Formula  Space group  System  Functional  Remark  Result
A15 V3Ni  -  -  DFT (r2SCAN)  -  volume 12.5 Å³/atom
orthorhombic Gd2Mo3O12 (0 0 1)  -  -  DFT (r2SCAN)  -  surface energy 0.57 J/m2
orthorhombic AgSbS  Pnma  non-spin-polarized  r²SCAN+rVV10  -  formation energy -0.10 eV/atom
tetragonal Ba4In2O (barium indium oxide)  I41/amd  -  r²SCAN+rVV10  -  density 5.77 g/cm³; energy above competing phases 6 meV/atom; cohesive energy 3.63 eV/atom; states at Fermi level 0.07 per eV per atom
MoSi2-type FeAl2  I4/mmm  -  DFT (r2SCAN)  -  volume 12.6 Å³/atom
hexagonal intermetallic LaMgCu2 (10-10)  P63/mmc  -  DFT (r2SCAN)  -  work function 3.24 eV
triclinic Ag4TeS5  P1  -  r²SCAN+rVV10  -  formation energy -0.01 eV/atom
Sb2TeS5  Cmcm  -  r²SCAN+D4  -  volume 30.0 Å³/atom
Nd4SmN4  C2/m  -  DFT (r2SCAN)  -  volume 19.1 Å³/atom
Rb2CaBr4  I4/mmm  -  r²SCAN+rVV10  -  formation energy -2.12 eV/atom
orthorhombic Sr2CuF6 (strontium copper fluoride)  Cmce  -  r²SCAN+U  the magnetic order is undecided  largest atomic moment 0.79 μB; magnetisation 0.09 T; lead of parallel spins over the best other order 0.0 meV per magnetic atom
cubic intermetallic IrGa2  Fm-3m  -  DFT (r2SCAN)  -  density 10.85 g/cm³; energy above competing phases 71 meV/atom; cohesive energy 4.70 eV/atom; states at Fermi level 0.41 per eV per atom
NZP (NaZr2(PO4)3)  -  -  DFT (r2SCAN)  -  formation energy -2.95 eV/atom
orthorhombic intermetallic Ba3Pd2Zn (1 0 1)  Pnma  -  DFT (r2SCAN)  on (101), nearest to Ba  barrier to splitting adsorbed H2S in r2SCAN 0.01 eV; transition-state energy for splitting H2S in r2SCAN -0.401 eV
CuGeSiAs3  Cm  -  hybrid DFT (HSE06)  -  volume 21.4 Å³/atom
AgCr5S8  P21/m  -  DFT (r2SCAN)  -  shear modulus 25 GPa; Young's modulus 67 GPa